Computed values

VCuIn$_2$ [No. 123] by PBEsol → elastic Debye temperature θ$_D$ 335.3 K